ωB97M-V/SMD//B3LYP-D4 with no outer waters predicts that the aqueous conversion of [Hf(NH3)(OH)2(H2O)5]²⁺ (dodecahedral, singlet) to [Hf(NH3)(OH)2(H2O)3]²⁺ (octahedral, singlet) (reaction balanced with liquid water) (remark: not checked against measurements) has a standard Gibbs energy difference (products − reactants) at 25 °C of -8.8 kJ mol⁻¹.